Calculated properties

Q: What does PBEsol on HSE06 geometries give for a Cu substitutional on Si (Cu_Si) in α-quartz silicon(IV) oxide in P3_221, No. 154 (charge +1, spin 2, about C2 symmetry, nucleus: O with 2 Si at 1.59 to 1.63 Å, 4.22 Å from the atom with the most spin, mean of 2 alike) (remark: a lower, rearranged state exists)?
A: The ¹⁷O isotropic hyperfine coupling constant is -1.10 MHz, the anisotropic ¹⁷O hyperfine coupling constant b (A∥ = a + 2b) is -2.80 MHz, the ¹⁷O NQCC is -4.44 MHz and the net spin within the atom's Voronoi cell is 0.071 electrons.

Task: estimate the r2SCAN on HSE06 geometries result for a N substitutional on O (N_O) in baddeleyite-type hafnium(IV) oxide (charge 0, spin 1/2, on the O site with 3 Hf at a mean 2.08 Å, about C1 symmetry, nucleus: O with 3 Hf at 2.03 to 2.15 Å, 2.78 Å from the atom with the most spin) (remark: this charge is never the stable one; in a test radical the isotropic part was over 25% off the all-electron value).
Answer: ¹⁷O isotropic hyperfine coupling constant -13.6 MHz and anisotropic ¹⁷O hyperfine coupling constant b (A∥ = a + 2b) -6.24 MHz

Q: What does DD-PBE0 on HSE06 geometries give for interstitial N (N_i) in sapphire (aluminum(III) oxide) (charge +1, spin 1, about C1 symmetry, nucleus: O with 4 Al at 1.89 to 1.99 Å, 2.47 Å from the atom with the most spin) (remark: a lower, rearranged state exists; the ground state is unsure)?
A: The ¹⁷O isotropic hyperfine coupling constant is -10.3 MHz, the anisotropic ¹⁷O hyperfine coupling constant b (A∥ = a + 2b) is -3.27 MHz, the ¹⁷O NQCC is 2.54 MHz and the net spin within the atom's Voronoi cell is 0.035 electrons.